First-principles data

Calculations on aqueous-phase HF2⁻ attack cleaving the Si–O linkage of a Si(OH)3-OB(OH)2 cluster representing borosilicate glass (3 additional explicit water molecules, 1 M etchant, associative mechanism) with r2SCAN-D4/SMD//B3LYP-D4 (remark: this method missed its lab check) yield a product-complex free energy at 25 °C, referenced to the free reactants of -20.7 kJ/mol.
With ωB97M-V/SMD//B3LYP-D4, we obtain for aqueous-phase scission of the gallium–antimony bond in Ga(OH)2(H2O)-SbH2 (a molecular model for GaSb) by HCl (via initial addition of the incoming ligand to the metal, 1 M etchant as a preformed complex, 3 added explicit waters) (remark: this method missed its lab check; includes the metal's uptake of water; the metal may hold too few waters) a product-complex free energy at 25 °C, referenced to the free reactants of -30.3 kJ/mol.
With PBE0-D3(BJ)/SMD//B3LYP-D4, we obtain for the Si–F bond-breaking reaction in the aqueous acid hydrolysis of Si(OH)F2-F by H3O⁺ (3 additional explicit water molecules, 1 M etchant, associative mechanism) (remark: this method missed its lab check; probably too high, as the hydronium must stay beside the bond) a product-complex free energy at 25 °C, referenced to the free reactants of 52.9 kJ/mol.
With PBE0-D3(BJ)/SMD//B3LYP-D4, we obtain for the aqueous Si(SiH3)F2-H + HF2⁻ reaction (Si-H cleavage, Si cluster model) (3 additional explicit water molecules, 1 M etchant, associative mechanism) (remark: this method missed its lab check) a product-complex free energy at 25 °C, referenced to the free reactants of -99.5 kJ/mol.